With r2SCAN+rVV10, we obtain for the cobalt palladium telluride Co₃PdTe₄ in P-42m a density of 7.29 g/cm³, an energy above competing phases of 156 meV/atom, a cohesive energy of 3.73 eV/atom and a states at Fermi level of 0.67 per eV per atom. Calculations on the holmium zinc silicide Ho₂Zn₆Si₃ in P-62m with r2SCAN meta-GGA yield a density of 7.18 g/cm³, an energy above competing phases of 5 meV/atom and a states at Fermi level of 0.16 per eV per atom. With r2SCAN meta-GGA, we obtain for Ti7MoN8 in P-43m a density of 5.90 g/cm³, an energy above competing phases of 35 meV/atom, a cohesive energy of 6.53 eV/atom and a states at Fermi level of 0.44 per eV per atom. With r2SCAN meta-GGA, we obtain for Bi2 Mo1 O12 Pb1 V2 in P-4 a density of 6.85 g/cm³, an energy above competing phases of 53 meV/atom and a cohesive energy of 5.15 eV/atom. Calculations on the barium indium tin bromide Ba₃In₂Sn₂Br₂ in P6₃/mmc with r2SCAN+rVV10 yield a density of 5.45 g/cm³, an energy above competing phases of 40 meV/atom, a cohesive energy of 3.72 eV/atom and a states at Fermi level of 0.05 per eV per atom. Calculations on the molybdenum rhenium carbide MoRe₂C in P3m1 with r2SCAN meta-GGA yield a density of 15.82 g/cm³, an energy above competing phases of 84 meV/atom, a cohesive energy of 7.09 eV/atom and a states at Fermi level of 0.50 per eV per atom. With r2SCAN+rVV10, we obtain for the cesium tantalum sulfide Cs₄Ta₂S₁₁ in Pca2₁ a density of 4.10 g/cm³, an energy above competing phases of 2 meV/atom and a cohesive energy of 4.30 eV/atom. Calculations on Si6O5(PO4)5 in P1 with r2SCAN meta-GGA yield a density of 2.73 g/cm³, an energy above competing phases of 57 meV/atom and a cohesive energy of 5.80 eV/atom. With r2SCAN meta-GGA, we obtain for the yttrium copper phosphide YCu₄P₂ in P4₂/mnm a density of 6.85 g/cm³, an energy above competing phases of -7 meV/atom, a cohesive energy of 4.39 eV/atom and a states at Fermi level of 0.23 per eV per atom. Calculations on PdTi11O24 in C222 with HSE06 hybrid DFT yield a density of 4.14 g/cm³ and an energy above competing phases of 38 meV/atom. Calculations on B3 O6 Sb1 in Pa-3 with r2SCAN meta-GGA yield a density of 2.30 g/cm³, an energy above competing phases of 53 meV/atom and a cohesive energy of 6.05 eV/atom. With r2SCAN meta-GGA, we obtain for the cesium nickel aluminum telluride CsNi₃₂Al₂₂Te₂ in P4/mmm a density of 6.52 g/cm³, an energy above competing phases of 38 meV/atom, a cohesive energy of 4.66 eV/atom and a states at Fermi level of 0.47 per eV per atom. Calculations on the ruthenium niobium oxide Ru₇Nb₃O₂₀ in P2₁/m with r2SCAN meta-GGA yield a density of 6.61 g/cm³, an energy above competing phases of 34 meV/atom, a cohesive energy of 5.73 eV/atom and a states at Fermi level of 0.28 per eV per atom. Calculations on the magnesium niobium oxide MgNb₂O₄ in Pm with r2SCAN meta-GGA yield a density of 5.81 g/cm³ and a cohesive energy of 6.44 eV/atom. With r2SCAN meta-GGA, we obtain for Mn3Rh4Pd2Ga2Ge in P21/m a density of 9.88 g/cm³, an energy above competing phases of 31 meV/atom, a cohesive energy of 4.71 eV/atom and a states at Fermi level of 0.28 per eV per atom. Calculations on the platinum molybdenum oxide PtMoO₄ in C2/c with r2SCAN+U yield a density of 6.00 g/cm³ and an energy above competing phases of 84 meV/atom. Calculations on intermetallic WMn₂Zn in Fm-3m with DFT (PBEsol) yield a density of 12.02 g/cm³, an energy above competing phases of 176 meV/atom and a states at Fermi level of 0.84 per eV per atom. Experimentally, Mo1 Na2 O12 Te4 (C2/c) has a density of 5.086 g/cm³ (calculated from X-ray cell, X-ray diffraction). Calculations on Mo1 Na2 O12 Te4 in C2/c with r2SCAN meta-GGA yield a density of 5.09 g/cm³, an energy above competing phases of -6 meV/atom and a cohesive energy of 4.18 eV/atom. Measurements on Sm2O3 (C2/m) find a density of 7.43 g/cm³ (monoclinic). With r2SCAN meta-GGA, we obtain for monoclinic Sm₂O₃ a density of 7.74 g/cm³ and an energy above competing phases of 13 meV/atom. Calculations on Ag2 Ba6 Hf3 Li4 O24 Sc6 Sr6 Te6 in F222 with r2SCAN meta-GGA yield a density of 5.97 g/cm³, an energy above competing phases of 39 meV/atom and a cohesive energy of 5.79 eV/atom. Calculations on ThCr2Si2-type LaCo₂Si₂ with r2SCAN meta-GGA yield a density of 6.40 g/cm³, an energy above competing phases of -67 meV/atom, a cohesive energy of 5.20 eV/atom and a states at Fermi level of 0.58 per eV per atom. With r2SCAN meta-GGA, we obtain for the lead aluminum oxide Pb₄Al₆O₁₃ in I-43m a density of 5.31 g/cm³, an energy above competing phases of 59 meV/atom and a cohesive energy of 5.57 eV/atom. Calculations on Ta14Nb4W6GeS3 in P4mm with DFT (PBEsol) yield a density of 14.83 g/cm³, an energy above competing phases of 39 meV/atom and a states at Fermi level of 0.65 per eV per atom. Calculations on intermetallic Pd₃Al in Pm-3m with r2SCAN meta-GGA yield a density of 9.91 g/cm³, an energy above competing phases of 50 meV/atom, a cohesive energy of 4.57 eV/atom and a states at Fermi level of 0.74 per eV per atom. With r2SCAN+rVV10, we obtain for the praseodymium thorium sulfide Pr₂ThS₅ in Pnma a density of 5.91 g/cm³ and an energy above competing phases of -27 meV/atom. Calculations on Ba2 K2 Na4 O6 Ra1 in P-3m1 with r2SCAN+rVV10 yield a density of 4.62 g/cm³ and a cohesive energy of 3.85 eV/atom. With r2SCAN+rVV10, we obtain for As3 Ba1 K1 Mg1 Mn2 in P4/nmm a density of 4.59 g/cm³, an energy above competing phases of 30 meV/atom and a cohesive energy of 3.55 eV/atom. Experimentally, Cu2MnAl (Fm-3m) has a density of 6.55 g/cm³ (bcc, 298 K). Calculations on Cu₂MnAl Heusler alloy in Fm-3m with DFT (PBEsol) yield a density of 6.96 g/cm³ and a states at Fermi level of 0.33 per eV per atom. With r2SCAN meta-GGA, we obtain for the protactinium technetium boride PaTc₃B₂ in P6/mmm a density of 11.15 g/cm³, an energy above competing phases of 86 meV/atom, a cohesive energy of 6.62 eV/atom and a states at Fermi level of 0.87 per eV per atom. Calculations on the magnesium zinc iodide MgZnI₄ in Pnma with r2SCAN+rVV10 yield a density of 4.60 g/cm³, an energy above competing phases of 38 meV/atom and a cohesive energy of 2.44 eV/atom. With r2SCAN+rVV10, we obtain for Li6Rh4Pt8Ge3Si3 in P-3m1 a density of 10.68 g/cm³, an energy above competing phases of 265 meV/atom, a cohesive energy of 4.98 eV/atom and a states at Fermi level of 0.45 per eV per atom. In the lab, Mg2V2O7 (P-1) shows a density of 3.26 g/cm³ (triclinic, calculated from X-ray cell). With r2SCAN meta-GGA, we obtain for triclinic Mg₂V₂O₇ a density of 3.28 g/cm³, an energy above competing phases of 9 meV/atom and a cohesive energy of 5.74 eV/atom.